{"compound": "Mo2C (110) surface", "space_group": "Pnnm, No. 58", "system": "10.4 Å slab", "method": "r²SCAN", "mean NN distance [Å]": 2.072, "vertical distance between the film's topmost and bottommost nuclei [Å]": 9.479, "min. internuclear distance [Å]": 1.982}
{"compound": "Cu3Ni", "space_group": "C2/m, No. 12", "system": "neutral interstitial He (He_i), 32 atoms/cell", "method": "BLYP", "average DOS within approximately ±0.4 eV of the Fermi level [states/eV per atom]": 0.430}